First-principles data

- c-BN, pair made of Mg at the B position and Be at the B position, charge -1, spin 1/2, about Cs symmetry, nucleus: N with 2 B at 1.49 Å, 1 Be at 1.64 Å and 1 Mg at 1.85 Å, with the most spin: r²SCAN on HSE06 geometries quadrupole coupling eQVzz/h of ¹⁴N 2.27 MHz, net spin on the atom (in its Voronoi cell) 0.487 electrons
- 2H-AlN, pair made of Li at the Al position and C at the N position, charge 0, spin 1/2, about Cs symmetry, nucleus: N with 1 C at 1.55 Å and 3 Al at 1.87 to 2.04 Å, 1.55 Å from the atom with the most spin: r²SCAN on HSE06 geometries (remark: this charge is never the stable one) quadrupole coupling eQVzz/h of ¹⁴N 3.85 MHz, net spin on the atom (in its Voronoi cell) 0.085 electrons
- wurtzite GaN, pair made of S at the N position and Li at the Ga position, charge +1, spin 1, about Cs symmetry, nucleus: N with 3 Ga at 1.94 to 1.98 Å and 1 Li at 2.12 Å, with the most spin, mean of 2 alike: r²SCAN on HSE06 geometries quadrupole coupling eQVzz/h of ¹⁴N 3.46 MHz, net spin on the atom (in its Voronoi cell) 0.683 electrons
- β-Si3N4 [P63/m], Rh on Si's site, charge -2, spin 3/2, about Cs symmetry, nucleus: N with 2 Si at 1.64 Å and 1 Rh at 2.04 Å, 2.04 Å from the atom with the most spin, mean of 2 alike: r²SCAN on HSE06 geometries quadrupole coupling eQVzz/h of ¹⁴N -1.40 MHz, net spin on the atom (in its Voronoi cell) 0.146 electrons
- ferroelectric orthorhombic HfO2, pair made of N at the O position and N at the O position, charge +3, spin 1/2, on the O site with 3 Hf at a mean 2.10 Å and the O site with 4 Hf at a mean 2.18 Å, about C1 symmetry, nucleus: N with 1 N at 1.17 Å and 3 Hf at 2.24 to 2.70 Å, part of the defect and with the most spin: r²SCAN on HSE06 geometries (remark: the electron may be partly the host's own) quadrupole coupling eQVzz/h of ¹⁴N 3.43 MHz, net spin on the atom (in its Voronoi cell) 0.455 electrons